(001) face of silicon (2×1 structure, rest of the surface covered with H), band of the antisymmetric Ge-H stretch of GeH3 bonded to Ge (2 modes per cell) at the reacting site after the step GeH4(g) → GeH3* + H* (at the two atoms of one dimer (bare Si and bare Ge)), 2.4 nm² surface cell by r2SCAN+rVV10 (remark: the product may have lower forms) -> ω_harm (intensity-weighted mean) 2141 1/cm, anharmonic wavenumber ν̃_anh (Morse approximation) 2063 1/cm, harmonic wavenumber after deuteration (H → D) 1527 1/cm
β-Si3N4(10-10) functionalized with NH2 at 4.5/nm² and NH at 4.5/nm², band of the N-H stretch of NH bonded to two Si (6 modes per cell), 1.3 nm² surface cell by GGA-PBEsol (remark: such values missed their lab check in r2SCAN+rVV10) -> ω_harm (intensity-weighted mean) 3392 1/cm
α-cristobalite SiO2(101) with 4.9 single silanols per nm², band of the Si-O stretch of OH bonded to Si (mixed with the motion of the slab's own bonds; 2 modes per cell) at the reacting site before the step Hf-O-H* + SiCl4 → Hf-O-SiCl3* + HCl (earlier: HfCl4 binds at O-H and loses Cl as HCl, then H2O replaces the grafted group's Cl with OH, releasing HCl (three times)), 1.6 nm² cell by r2SCAN+rVV10 (remark: such values missed their lab check in r2SCAN+rVV10) -> ω_harm (intensity-weighted mean) 949 1/cm, harmonic wavenumber after deuteration (H → D) 956 1/cm